Relaxed structures from a DFT study of Mg on Pt's site at the 1/2⟨110⟩ 60° dislocation in Pt (Fm-3m)

They can include metastable forms and reference structures, such as a clean host or a free molecule. Learned potentials proposed many of the starting structures, and made any amorphous part.

The defect in the dipole's cell (MgPt629), relaxed in PBEsol with the first 423 atoms held:
630
Lattice="42.2779 0 -0.6929 1.1936 27.1104 0.6847 0 0 8.3149" pbc="T T T"
Pt 40.86 10.074 -0.264
Pt 42.398 12.442 -0.335
Pt 39.259 14.587 -0.259
Pt 14.929 1.365 -0.198
Pt 39.349 7.726 -0.17
Pt 36.134 9.88 -0.16
Pt 37.696 12.225 -0.211
Pt 41.211 3.319 -0.053
Pt 37.839 5.403 -0.083
Pt 34.557 14.402 -0.139
Pt 34.724 0.798 -0.013
Pt 39.685 1.034 0.012
Pt 36.293 3.096 -0.031
Pt 32.961 19.008 -0.016
Pt 28.44 18.987 0.079
Pt 30.981 21.285 0.077
Pt 6.497 8.136 0.16
Pt 23.827 19.183 0.162
Pt 19.104 19.406 0.208
Pt 25.807 21.382 0.175
Pt 20.867 21.591 0.25
Pt 27.601 23.53 0.167
Pt 3.283 10.302 0.276
Pt 32.673 23.462 0.268
Pt 22.611 23.738 0.27
Pt 1.832 7.935 0.397
Pt 3.902 3.552 0.641
Pt 0.425 5.613 0.55
Pt 34.325 25.638 0.584
Pt 2.385 1.282 0.67
Pt 5.384 5.79 0.67
Pt 7.409 1.505 0.841
Pt 36.349 21.351 0.757
Pt 37.831 23.591 0.782
Pt 42.799 23.824 0.782
Pt 39.347 25.862 0.753
Pt 41.306 21.53 0.872
Pt 39.896 19.208 1.022
Pt 40.049 12.33 1.115
Pt 41.607 14.702 1.062
Pt 38.444 16.842 1.143
Pt 12.444 1.446 1.191
Pt 9.064 3.68 1.159
Pt 41.734 7.829 1.162
Pt 38.498 9.97 1.181
Pt 35.341 12.139 1.224
Pt 36.91 14.479 1.191
Pt 14.135 3.605 1.255
Pt 40.266 5.507 1.277
Pt 10.762 5.854 1.346
Pt 36.963 7.631 1.253
Pt 13.284 8.148 1.343
Pt 33.757 16.672 1.294
Pt 35.228 19.006 1.259
Pt 37.2 0.908 1.405
Pt 42.171 1.156 1.377
Pt 38.747 3.204 1.353
Pt 8.763 8.133 1.436
Pt 30.706 18.963 1.42
Pt 2.049 26.11 1.411
Pt 7.009 26.345 1.436
Pt 10.299 10.499 1.458
Pt 11.866 12.784 1.473
Pt 13.451 15.044 1.499
Pt 8.742 15.061 1.545
Pt 15.062 17.283 1.539
Pt 10.327 17.362 1.539
Pt 26.149 19.072 1.509
Pt 7.154 19.589 1.536
Pt 28.346 21.308 1.51
Pt 3.893 21.74 1.505
Pt 8.726 21.892 1.52
Pt 30.121 23.47 1.534
Pt 5.439 24.047 1.453
Pt 5.625 10.413 1.583
Pt 7.17 12.741 1.56
Pt 4.032 14.919 1.631
Pt 5.595 17.263 1.58
Pt 21.477 19.298 1.577
Pt 2.381 19.417 1.591
Pt 16.719 19.502 1.596
Pt 11.931 19.631 1.558
Pt 33.658 21.317 1.557
Pt 23.322 21.483 1.603
Pt 13.566 21.857 1.617
Pt 25.098 23.625 1.606
Pt 10.327 24.161 1.561
Pt 4.186 8.041 1.68
Pt 0.937 10.184 1.742
Pt 2.468 12.557 1.679
Pt 0.869 17.07 1.684
Pt 18.426 21.693 1.653
Pt 20.14 23.853 1.695
Pt 15.229 24.049 1.711
Pt 11.971 26.372 1.709
Pt 16.908 26.219 1.792
Pt 2.878 5.714 1.933
Pt 1.406 3.435 2.005
Pt 35.275 23.471 2.022
Pt 4.893 1.414 2.082
Pt 36.84 25.73 2.113
Pt 41.839 25.987 2.124
Pt 6.46 3.672 2.175
Pt 40.326 23.708 2.189
Pt 42.273 19.314 2.337
Pt 38.853 21.428 2.261
Pt 42.398 12.442 2.437
Pt 40.791 16.959 2.449
Pt 9.943 1.492 2.474
Pt 40.859 10.074 2.507
Pt 39.259 14.587 2.513
Pt 37.541 19.102 2.509
Pt 14.929 1.365 2.573
Pt 8.079 5.824 2.644
Pt 39.349 7.726 2.602
Pt 36.134 9.88 2.612
Pt 37.696 12.225 2.561
Pt 34.557 14.402 2.632
Pt 36.102 16.73 2.608
Pt 36.293 3.096 2.741
Pt 41.211 3.319 2.719
Pt 11.615 3.668 2.662
Pt 37.839 5.403 2.688
Pt 13.394 5.828 2.683
Pt 34.724 0.798 2.759
Pt 39.685 1.034 2.783
Pt 11.017 8.177 2.773
Pt 12.629 10.482 2.798
Pt 14.214 12.732 2.826
Pt 32.961 19.008 2.756
Pt 30.98 21.285 2.848
Pt 2.986 23.939 2.84
Pt 4.534 26.236 2.789
Pt 6.497 8.136 2.932
Pt 7.97 10.47 2.898
Pt 9.519 12.784 2.899
Pt 15.803 14.967 2.87
Pt 11.096 15.078 2.904
Pt 17.423 17.193 2.923
Pt 7.96 17.331 2.938
Pt 12.695 17.344 2.923
Pt 28.44 18.987 2.851
Pt 23.827 19.183 2.934
Pt 4.767 19.512 2.939
Pt 9.541 19.634 2.925
Pt 25.807 21.382 2.947
Pt 1.466 21.637 2.916
Pt 6.312 21.83 2.886
Pt 11.142 21.902 2.95
Pt 27.601 23.53 2.939
Pt 7.883 24.131 2.87
Pt 9.486 26.403 2.935
Pt 3.283 10.302 3.048
Pt 4.817 12.664 3.001
Pt 6.387 15.004 2.968
Pt 3.231 17.173 3.01
Pt 19.104 19.406 2.98
Pt 14.325 19.58 2.967
Pt 20.867 21.591 3.021
Pt 15.994 21.783 3.035
Pt 32.672 23.462 3.04
Pt 22.611 23.738 3.042
Pt 12.779 24.121 3.044
Pt 1.679 14.814 3.077
Pt 17.681 23.958 3.103
Pt 1.832 7.935 3.169
Pt 14.443 26.308 3.173
Pt 0.425 5.613 3.322
Pt 2.385 1.282 3.441
Pt 3.902 3.552 3.412
Pt 5.385 5.79 3.442
Pt 34.325 25.638 3.356
Pt 36.348 21.351 3.529
Pt 39.347 25.862 3.524
Pt 7.409 1.505 3.613
Pt 41.306 21.53 3.643
Pt 37.831 23.591 3.554
Pt 42.799 23.824 3.553
Pt 41.607 14.702 3.833
Pt 39.896 19.208 3.794
Pt 9.064 3.68 3.931
Pt 41.734 7.829 3.933
Pt 40.049 12.33 3.886
Pt 38.444 16.842 3.915
Pt 12.444 1.446 3.963
Pt 14.135 3.605 4.027
Pt 40.266 5.507 4.048
Pt 36.963 7.631 4.025
Pt 38.498 9.97 3.953
Pt 35.341 12.139 3.996
Pt 36.91 14.479 3.962
Pt 35.228 19.006 4.031
Pt 42.171 1.156 4.149
Pt 38.747 3.204 4.125
Pt 10.763 5.854 4.118
Pt 13.284 8.148 4.114
Pt 33.757 16.672 4.065
Pt 37.2 0.908 4.177
Pt 8.763 8.133 4.208
Pt 10.299 10.499 4.23
Pt 11.866 12.784 4.245
Pt 30.706 18.963 4.192
Pt 5.439 24.047 4.225
Pt 2.049 26.11 4.182
Pt 7.009 26.345 4.208
Pt 7.17 12.741 4.331
Pt 13.451 15.044 4.271
Pt 8.742 15.061 4.316
Pt 15.062 17.283 4.311
Pt 10.327 17.362 4.311
Pt 26.149 19.072 4.281
Pt 21.477 19.298 4.349
Pt 7.153 19.589 4.308
Pt 11.931 19.631 4.33
Pt 28.345 21.308 4.282
Pt 33.657 21.317 4.329
Pt 3.893 21.74 4.277
Pt 8.726 21.892 4.292
Pt 30.12 23.47 4.306
Pt 10.327 24.161 4.332
Pt 5.625 10.413 4.355
Pt 2.468 12.557 4.45
Pt 4.032 14.919 4.403
Pt 5.595 17.263 4.352
Pt 2.381 19.417 4.362
Pt 16.719 19.502 4.367
Pt 23.322 21.483 4.375
Pt 18.426 21.693 4.425
Pt 13.566 21.857 4.389
Pt 25.097 23.625 4.377
Pt 4.186 8.041 4.452
Pt 0.937 10.184 4.514
Pt 0.869 17.07 4.456
Pt 20.14 23.853 4.467
Pt 15.229 24.049 4.482
Pt 11.971 26.372 4.48
Pt 16.908 26.219 4.564
Pt 2.878 5.714 4.705
Pt 1.406 3.435 4.777
Pt 35.275 23.471 4.794
Pt 4.894 1.414 4.854
Pt 6.46 3.672 4.947
Pt 36.84 25.729 4.884
Pt 41.839 25.987 4.895
Pt 38.853 21.428 5.033
Pt 40.325 23.708 4.96
Pt 42.273 19.314 5.109
Pt 9.943 1.492 5.246
Pt 42.398 12.442 5.208
Pt 40.791 16.959 5.22
Pt 14.929 1.365 5.345
Pt 40.859 10.074 5.279
Pt 37.696 12.225 5.332
Pt 39.259 14.587 5.284
Pt 37.541 19.102 5.281
Pt 11.615 3.668 5.433
Pt 8.079 5.824 5.416
Pt 39.349 7.726 5.373
Pt 36.134 9.88 5.384
Pt 34.557 14.402 5.404
Pt 36.102 16.73 5.38
Pt 34.724 0.798 5.53
Pt 36.293 3.096 5.513
Pt 41.211 3.319 5.491
Pt 37.839 5.403 5.46
Pt 13.394 5.828 5.455
Pt 11.017 8.177 5.545
Pt 32.961 19.008 5.528
Pt 39.685 1.034 5.555
Pt 12.629 10.482 5.569
Pt 14.214 12.732 5.597
Pt 15.803 14.967 5.641
Pt 28.44 18.987 5.622
Pt 30.98 21.285 5.62
Pt 2.986 23.939 5.612
Pt 7.883 24.131 5.642
Pt 4.534 26.236 5.56
Pt 6.497 8.136 5.703
Pt 7.97 10.47 5.67
Pt 9.519 12.784 5.67
Pt 6.387 15.004 5.739
Pt 11.096 15.078 5.675
Pt 17.423 17.193 5.695
Pt 7.96 17.331 5.71
Pt 12.695 17.344 5.695
Pt 23.827 19.183 5.705
Pt 4.767 19.512 5.711
Pt 9.541 19.634 5.697
Pt 14.325 19.58 5.739
Pt 25.806 21.382 5.718
Pt 1.465 21.637 5.688
Pt 6.312 21.83 5.658
Pt 11.142 21.902 5.722
Pt 27.6 23.529 5.711
Pt 9.486 26.403 5.706
Pt 3.283 10.302 5.819
Pt 4.817 12.664 5.772
Pt 1.679 14.814 5.848
Pt 3.231 17.173 5.782
Pt 19.104 19.406 5.751
Pt 20.867 21.591 5.793
Pt 15.994 21.783 5.807
Pt 32.672 23.462 5.812
Pt 22.61 23.738 5.813
Pt 12.779 24.121 5.815
Pt 1.832 7.935 5.94
Pt 17.68 23.958 5.875
Pt 14.443 26.308 5.944
Pt 0.425 5.613 6.093
Pt 34.325 25.638 6.127
Pt 2.385 1.282 6.213
Pt 3.902 3.552 6.184
Pt 5.385 5.79 6.213
Pt 36.348 21.351 6.3
Pt 37.831 23.591 6.326
Pt 42.799 23.824 6.325
Pt 39.347 25.862 6.296
Pt 7.409 1.505 6.384
Pt 41.306 21.53 6.415
Pt 41.607 14.702 6.605
Pt 39.896 19.208 6.565
Pt 12.444 1.446 6.735
Pt 9.064 3.68 6.702
Pt 41.734 7.829 6.705
Pt 38.498 9.97 6.725
Pt 40.049 12.33 6.658
Pt 36.91 14.479 6.734
Pt 38.444 16.842 6.686
Pt 14.135 3.605 6.798
Pt 40.266 5.507 6.82
Pt 36.963 7.631 6.797
Pt 35.341 12.139 6.768
Pt 33.757 16.672 6.837
Pt 35.228 19.006 6.802
Pt 37.2 0.908 6.948
Pt 42.171 1.156 6.921
Pt 38.747 3.204 6.897
Pt 10.762 5.854 6.889
Pt 13.284 8.148 6.886
Pt 8.763 8.133 6.98
Pt 10.299 10.499 7.002
Pt 11.866 12.784 7.017
Pt 13.451 15.044 7.042
Pt 30.706 18.962 6.963
Pt 3.893 21.74 7.048
Pt 5.439 24.047 6.996
Pt 2.049 26.11 6.954
Pt 7.009 26.345 6.979
Pt 5.625 10.413 7.126
Pt 7.17 12.741 7.103
Pt 8.742 15.061 7.088
Pt 5.595 17.263 7.123
Pt 15.062 17.283 7.083
Pt 10.327 17.362 7.083
Pt 26.149 19.072 7.053
Pt 21.477 19.298 7.12
Pt 2.381 19.417 7.134
Pt 16.719 19.502 7.139
Pt 7.153 19.589 7.08
Pt 11.931 19.631 7.101
Pt 28.345 21.308 7.054
Pt 33.657 21.317 7.101
Pt 23.322 21.483 7.147
Pt 8.726 21.892 7.063
Pt 30.12 23.47 7.078
Pt 25.097 23.625 7.149
Pt 10.327 24.161 7.104
Pt 4.186 8.041 7.224
Pt 2.468 12.557 7.222
Pt 4.032 14.919 7.174
Pt 0.869 17.07 7.227
Pt 18.426 21.693 7.196
Pt 13.566 21.857 7.16
Pt 20.14 23.853 7.239
Pt 0.937 10.184 7.286
Pt 15.229 24.049 7.254
Pt 16.908 26.219 7.336
Pt 11.971 26.372 7.252
Pt 1.406 3.435 7.549
Pt 2.878 5.714 7.477
Pt 4.893 1.414 7.625
Pt 35.275 23.471 7.566
Pt 6.46 3.672 7.718
Pt 40.325 23.708 7.732
Pt 36.84 25.729 7.656
Pt 41.839 25.987 7.667
Pt 38.853 21.428 7.804
Pt 42.273 19.314 7.88
Pt 9.943 1.492 8.018
Pt 40.791 16.959 7.992
Pt 37.541 19.102 8.053
Pt 11.615 3.668 8.205
Pt 8.079 5.824 8.187
Pt 13.393 5.828 8.227
Pt 36.102 16.73 8.152
Pt 11.017 8.177 8.317
Pt 12.629 10.482 8.341
Pt 4.533 26.236 8.332
Pt 7.97 10.47 8.442
Pt 14.214 12.732 8.369
Pt 9.519 12.784 8.442
Pt 15.803 14.967 8.413
Pt 11.096 15.078 8.447
Pt 6.312 21.83 8.429
Pt 2.986 23.939 8.384
Pt 7.883 24.131 8.414
Pt 4.817 12.664 8.544
Pt 6.387 15.004 8.511
Pt 17.423 17.193 8.467
Pt 7.96 17.331 8.482
Pt 12.695 17.344 8.467
Pt 4.767 19.512 8.483
Pt 9.541 19.634 8.468
Pt 14.325 19.58 8.511
Pt 1.465 21.637 8.46
Pt 11.142 21.902 8.493
Pt 9.485 26.403 8.478
Pt 1.679 14.814 8.62
Pt 3.231 17.173 8.554
Pt 15.994 21.783 8.578
Pt 17.68 23.958 8.647
Pt 12.779 24.121 8.587
Pt 14.443 26.308 8.716
Pt 24.829 0.915 -0.367
Pt 29.763 0.766 -0.282
Pt 19.889 1.142 -0.293
Pt 26.51 3.076 -0.29
Pt 28.155 5.29 -0.189
Pt 23.314 5.451 -0.219
Pt 31.402 2.981 -0.137
Pt 33.005 5.249 -0.096
Pt 29.815 7.508 -0.143
Pt 25.011 7.638 -0.134
Pt 34.579 7.553 -0.113
Pt 26.664 9.848 -0.117
Pt 31.403 9.778 -0.117
Pt 28.277 12.089 -0.079
Pt 32.985 12.08 -0.124
Pt 23.574 12.288 -0.056
Pt 29.861 14.353 -0.052
Pt 25.17 14.497 0.01
Pt 31.428 16.642 -0.038
Pt 20.49 14.741 0.061
Pt 26.768 16.725 0.053
Pt 22.111 16.965 0.121
Pt 29.292 25.689 0.233
Pt 24.326 25.876 0.279
Pt 19.376 26.112 0.375
Pt 27.291 0.827 1.027
Pt 22.362 1.024 1.047
Pt 17.407 1.259 1.142
Pt 24.056 3.187 1.099
Pt 28.947 3.021 1.154
Pt 19.127 3.396 1.151
Pt 30.585 5.24 1.245
Pt 25.733 5.368 1.177
Pt 20.882 5.549 1.178
Pt 15.932 5.751 1.247
Pt 27.392 7.559 1.235
Pt 22.635 7.731 1.223
Pt 32.246 0.74 1.261
Pt 33.846 3.011 1.325
Pt 35.419 5.311 1.308
Pt 32.191 7.507 1.272
Pt 17.897 7.949 1.265
Pt 29.027 9.79 1.27
Pt 33.768 9.811 1.255
Pt 24.308 9.925 1.273
Pt 19.618 10.166 1.299
Pt 30.632 12.061 1.289
Pt 25.925 12.153 1.321
Pt 32.21 14.357 1.293
Pt 14.958 10.408 1.369
Pt 21.24 12.389 1.357
Pt 16.559 12.637 1.41
Pt 27.513 14.402 1.366
Pt 22.83 14.612 1.424
Pt 29.097 16.657 1.394
Pt 18.15 14.86 1.466
Pt 24.441 16.836 1.477
Pt 19.772 17.083 1.527
Pt 26.805 25.77 1.622
Pt 31.792 25.648 1.723
Pt 21.85 25.993 1.714
Pt 24.826 0.922 2.405
Pt 29.761 0.768 2.488
Pt 19.879 1.134 2.478
Pt 26.498 3.098 2.491
Pt 21.583 3.268 2.5
Pt 23.32 5.457 2.549
Pt 31.399 2.983 2.634
Pt 16.641 3.509 2.587
Pt 28.156 5.286 2.581
Pt 18.422 5.652 2.591
Pt 29.788 7.508 2.636
Mg 25.01 7.638 2.605
Pt 20.26 7.836 2.62
Pt 32.985 12.08 2.648
Pt 33.003 5.249 2.675
Pt 34.577 7.552 2.657
Pt 15.574 8.061 2.685
Pt 26.659 9.834 2.651
Pt 31.397 9.776 2.654
Pt 21.959 10.041 2.664
Pt 17.286 10.294 2.717
Pt 28.286 12.106 2.694
Pt 23.581 12.255 2.721
Pt 29.865 14.362 2.719
Pt 31.428 16.642 2.734
Pt 18.901 12.514 2.768
Pt 25.17 14.484 2.78
Pt 20.491 14.737 2.831
Pt 26.767 16.723 2.824
Pt 22.111 16.96 2.891
Pt 29.291 25.69 3.005
Pt 24.326 25.876 3.05
Pt 19.375 26.112 3.147
Pt 27.29 0.827 3.793
Pt 22.359 1.022 3.82
Pt 17.408 1.259 3.916
Pt 28.948 3.02 3.927
Pt 24.052 3.185 3.869
Pt 19.127 3.396 3.925
Pt 25.733 5.364 3.934
Pt 20.879 5.548 3.947
Pt 32.246 0.741 4.032
Pt 30.584 5.241 4.018
Pt 15.931 5.751 4.018
Pt 32.19 7.507 4.038
Pt 27.392 7.555 3.992
Pt 22.635 7.726 3.983
Pt 17.896 7.948 4.03
Pt 29.026 9.789 4.039
Pt 33.768 9.811 4.026
Pt 24.308 9.923 4.031
Pt 33.847 3.011 4.095
Pt 35.419 5.311 4.08
Pt 19.617 10.167 4.074
Pt 14.958 10.408 4.14
Pt 30.632 12.061 4.061
Pt 25.924 12.151 4.091
Pt 21.24 12.388 4.129
Pt 27.512 14.399 4.139
Pt 32.21 14.357 4.065
Pt 16.56 12.637 4.181
Pt 22.83 14.612 4.191
Pt 18.15 14.861 4.237
Pt 29.096 16.655 4.167
Pt 24.441 16.836 4.246
Pt 19.772 17.083 4.297
Pt 26.804 25.77 4.392
Pt 31.792 25.648 4.494
Pt 21.848 25.992 4.487
Pt 24.826 0.914 5.176
Pt 19.888 1.141 5.25
Pt 29.763 0.766 5.259
Pt 26.512 3.071 5.271
Pt 21.599 3.284 5.273
Pt 23.312 5.447 5.318
Pt 25.011 7.63 5.34
Pt 31.402 2.982 5.406
Pt 16.641 3.509 5.359
Pt 33.006 5.249 5.445
Pt 28.155 5.289 5.352
Pt 18.413 5.651 5.362
Pt 29.814 7.508 5.416
Pt 34.579 7.553 5.428
Pt 20.236 7.837 5.4
Pt 26.662 9.843 5.419
Pt 31.403 9.778 5.425
Pt 21.962 10.044 5.435
Pt 32.985 12.081 5.419
Pt 15.573 8.06 5.456
Pt 17.285 10.295 5.488
Pt 28.276 12.088 5.464
Pt 23.576 12.281 5.5
Pt 18.9 12.518 5.539
Pt 29.861 14.353 5.49
Pt 31.428 16.641 5.506
Pt 25.168 14.495 5.553
Pt 20.49 14.741 5.602
Pt 26.768 16.724 5.595
Pt 22.111 16.964 5.662
Pt 29.292 25.688 5.775
Pt 24.325 25.875 5.822
Pt 19.375 26.112 5.919
Pt 27.299 0.814 6.567
Pt 22.362 1.024 6.591
Pt 24.06 3.179 6.641
Pt 17.411 1.26 6.687
Pt 28.953 3.02 6.698
Pt 19.129 3.397 6.696
Pt 25.732 5.364 6.714
Pt 20.87 5.548 6.72
Pt 32.247 0.74 6.804
Pt 30.588 5.237 6.789
Pt 15.925 5.75 6.79
Pt 32.205 7.507 6.812
Pt 27.395 7.561 6.772
Pt 22.634 7.727 6.761
Pt 17.884 7.948 6.805
Pt 29.034 9.789 6.812
Pt 33.772 9.814 6.798
Pt 24.31 9.932 6.809
Pt 19.617 10.172 6.844
Pt 30.63 12.06 6.832
Pt 32.208 14.356 6.836
Pt 33.847 3.011 6.867
Pt 35.42 5.312 6.852
Pt 14.958 10.408 6.912
Pt 25.922 12.164 6.864
Pt 21.237 12.395 6.9
Pt 27.513 14.4 6.909
Pt 29.097 16.653 6.938
Pt 16.559 12.637 6.953
Pt 22.826 14.629 6.965
Pt 18.15 14.861 7.009
Pt 24.442 16.843 7.019
Pt 19.772 17.084 7.07
Pt 26.804 25.767 7.164
Pt 31.792 25.648 7.266
Pt 21.849 25.994 7.258
Pt 21.601 3.285 8.045
Pt 16.641 3.509 8.13
Pt 18.414 5.651 8.135
Pt 20.235 7.836 8.154
Pt 15.573 8.061 8.228
Pt 21.962 10.046 8.209
Pt 17.285 10.295 8.261
Pt 18.9 12.517 8.311

The defect in the perfect supercell (MgPt242), relaxed in PBEsol with the first 39 atoms held:
243
Lattice="21.6026 0 1.3858 12.0015 20.3671 1.3858 0 0 8.3149" pbc="T T T"
Pt 7.201 6.789 1.386
Pt 8.801 9.052 1.386
Pt 8.001 4.526 2.772
Pt 9.601 6.789 2.772
Pt 6.401 9.052 2.772
Pt 11.201 9.052 2.772
Pt 25.603 9.052 2.772
Pt 17.602 11.315 2.772
Pt 22.403 11.315 2.772
Pt 19.202 13.578 2.772
Pt 20.803 15.841 2.772
Pt 7.201 6.789 4.157
Pt 8.801 9.052 4.157
Pt 20.002 11.315 4.157
Pt 21.603 13.578 4.157
Pt 8.001 4.526 5.543
Pt 9.601 6.789 5.543
Pt 6.401 9.052 5.543
Pt 11.201 9.052 5.543
Pt 25.603 9.052 5.543
Pt 17.602 11.315 5.543
Pt 22.403 11.315 5.543
Pt 19.202 13.578 5.543
Pt 20.803 15.841 5.543
Pt 7.201 6.789 6.929
Pt 8.801 9.052 6.929
Pt 20.002 11.315 6.929
Pt 21.603 13.578 6.929
Pt 8.001 4.526 8.315
Pt 9.601 6.789 8.315
Pt 6.401 9.052 8.315
Pt 11.201 9.052 8.315
Pt 25.603 9.052 8.315
Pt 17.602 11.315 8.315
Pt 22.403 11.315 8.315
Pt 19.202 13.578 8.315
Pt 20.803 15.841 8.315
Pt 20.002 11.315 9.701
Pt 21.603 13.578 9.701
Pt 2.416 -0.001 1.393
Pt 7.206 0.001 1.385
Pt 12.002 0 1.383
Pt 16.816 0.001 1.379
Pt 18.406 2.25 1.377
Pt 4.001 2.263 1.385
Pt 8.803 2.265 1.385
Pt 13.606 2.26 1.386
Pt 5.599 4.525 1.385
Pt 10.403 4.527 1.385
Pt 15.207 4.524 1.386
Pt 12.002 6.788 1.385
Pt 16.802 6.79 1.383
Pt 13.6 9.053 1.386
Pt 10.401 11.317 1.385
Pt 15.203 11.314 1.386
Pt 12.001 13.577 1.384
Pt 13.598 15.844 1.387
Pt 19.204 -0.001 2.737
Pt 4.817 0 2.772
Pt 9.601 0 2.771
Pt 14.388 0 2.779
Pt 1.598 2.258 2.772
Pt 6.405 2.266 2.772
Pt 11.202 2.264 2.771
Pt 16.011 2.257 2.769
Pt 20.798 2.256 2.768
Pt 3.198 4.524 2.771
Pt 12.805 4.524 2.771
Pt 17.598 4.54 2.778
Pt 22.4 4.522 2.771
Pt 4.799 6.788 2.772
Pt 14.401 6.789 2.77
Pt 19.203 6.789 2.77
Pt 24.002 6.788 2.771
Pt 20.803 9.05 2.771
Pt 16.001 9.055 2.771
Pt 8.001 11.317 2.772
Pt 12.802 11.312 2.772
Pt 27.204 11.314 2.772
Pt 9.602 13.578 2.772
Pt 14.402 13.578 2.771
Pt 24.002 13.579 2.772
Pt 28.805 13.58 2.772
Pt 11.207 15.827 2.78
Pt 16 15.843 2.772
Pt 25.606 15.844 2.772
Pt 30.406 15.853 2.771
Pt 12.793 18.111 2.771
Pt 17.604 18.104 2.77
Pt 22.405 18.104 2.771
Pt 27.215 18.109 2.77
Pt 32.002 18.116 2.765
Pt 2.415 -0.001 4.149
Pt 7.202 0 4.158
Pt 11.986 0 4.157
Pt 16.813 -0.002 4.157
Pt 21.593 0.002 4.157
Pt 4 2.262 4.158
Pt 8.802 2.264 4.158
Pt 13.602 2.263 4.157
Pt 18.409 2.255 4.156
Pt 5.598 4.525 4.157
Pt 10.403 4.526 4.157
Pt 15.202 4.524 4.157
Pt 19.999 4.523 4.157
Pt 12.002 6.787 4.157
Pt 16.797 6.804 4.157
Pt 21.602 6.786 4.157
Pt 13.602 9.05 4.157
Pt 18.404 9.055 4.157
Pt 23.203 9.051 4.158
Pt 10.399 11.312 4.158
Pt 15.202 11.317 4.157
Pt 24.803 11.315 4.158
Pt 12.007 13.563 4.158
Pt 16.802 13.58 4.158
Pt 26.404 13.58 4.157
Pt 13.602 15.843 4.158
Pt 18.401 15.841 4.157
Pt 23.206 15.842 4.157
Pt 28.007 15.845 4.157
Pt 15.202 18.104 4.157
Pt 20.002 18.103 4.157
Pt 24.804 18.105 4.157
Pt 29.61 18.111 4.153
Pt 4.801 0 5.546
Pt 9.597 -0.001 5.544
Pt 14.386 0.001 5.535
Pt 1.589 2.258 5.544
Pt 6.399 2.263 5.544
Pt 11.2 2.263 5.544
Pt 16.011 2.256 5.544
Pt 20.797 2.256 5.547
Pt 3.198 4.524 5.543
Pt 12.804 4.524 5.543
Pt 17.597 4.54 5.534
Pt 22.4 4.522 5.543
Pt 4.802 6.789 5.542
Pt 14.401 6.789 5.544
Pt 19.202 6.789 5.543
Pt 24.002 6.787 5.544
Pt 16.001 9.055 5.543
Pt 20.802 9.05 5.543
Pt 8.001 11.317 5.544
Pt 12.802 11.312 5.544
Pt 27.204 11.316 5.543
Pt 9.601 13.578 5.544
Pt 14.402 13.578 5.545
Pt 24.004 13.579 5.543
Pt 28.804 13.581 5.543
Pt 11.206 15.827 5.536
Pt 15.999 15.843 5.544
Pt 25.606 15.843 5.543
Pt 30.408 15.844 5.544
Pt 12.793 18.11 5.545
Pt 17.602 18.103 5.544
Pt 22.399 18.101 5.543
Pt 27.206 18.11 5.543
Pt 31.998 18.112 5.544
Pt 19.202 0.001 5.577
Pt 2.388 -0.001 6.929
Pt 7.201 -0.001 6.929
Pt 12.001 0 6.931
Pt 16.816 0.001 6.936
Pt 21.59 -0.001 6.935
Pt 3.993 2.26 6.929
Pt 8.8 2.264 6.929
Pt 13.605 2.26 6.928
Pt 18.404 2.251 6.935
Pt 5.599 4.525 6.929
Pt 10.403 4.526 6.929
Pt 15.206 4.523 6.927
Pt 20.001 4.514 6.929
Pt 12.002 6.788 6.929
Pt 16.802 6.79 6.931
Pt 21.602 6.787 6.928
Pt 13.6 9.052 6.929
Pt 18.403 9.05 6.929
Pt 23.202 9.053 6.928
Pt 10.401 11.316 6.93
Pt 15.203 11.314 6.929
Pt 24.803 11.316 6.929
Pt 12.001 13.577 6.932
Pt 16.801 13.579 6.929
Pt 26.404 13.579 6.929
Pt 13.597 15.843 6.929
Pt 18.401 15.84 6.929
Pt 23.205 15.842 6.929
Pt 28.006 15.845 6.929
Pt 15.198 18.107 6.928
Pt 20.001 18.102 6.93
Pt 24.803 18.105 6.929
Pt 29.609 18.111 6.932
Pt 4.802 0 8.312
Pt 9.602 0.001 8.314
Pt 14.414 0.001 8.315
Mg 19.203 0 8.315
Pt 20.79 2.244 8.315
Pt 1.589 2.257 8.314
Pt 6.4 2.263 8.314
Pt 11.203 2.264 8.315
Pt 16.009 2.258 8.314
Pt 3.199 4.524 8.315
Pt 12.807 4.524 8.314
Pt 17.605 4.515 8.314
Pt 22.411 4.538 8.315
Pt 4.802 6.789 8.316
Pt 14.402 6.788 8.314
Pt 19.203 6.78 8.314
Pt 24.008 6.796 8.315
Pt 16.001 9.052 8.314
Pt 20.802 9.05 8.315
Pt 8.001 11.317 8.315
Pt 12.802 11.315 8.315
Pt 27.203 11.313 8.314
Pt 9.6 13.586 8.315
Pt 14.402 13.579 8.315
Pt 24.002 13.579 8.314
Pt 28.804 13.58 8.315
Pt 15.997 15.844 8.315
Pt 25.605 15.843 8.315
Pt 11.199 15.852 8.315
Pt 30.405 15.854 8.316
Pt 12.796 18.109 8.315
Pt 17.601 18.103 8.315
Pt 22.404 18.104 8.315
Pt 27.215 18.11 8.316
Pt 32.001 18.117 8.323
Pt 21.59 -0.001 9.694
Pt 20.002 4.513 9.699
Pt 21.602 6.787 9.701
Pt 18.403 9.051 9.7
Pt 23.203 9.055 9.701
Pt 24.804 11.316 9.701
Pt 16.802 13.579 9.701
Pt 26.399 13.572 9.7
Pt 18.401 15.841 9.7
Pt 23.206 15.842 9.701
Pt 27.996 15.829 9.701
Pt 15.199 18.107 9.701
Pt 20.004 18.103 9.7
Pt 24.812 18.107 9.7
Pt 29.617 18.122 9.7
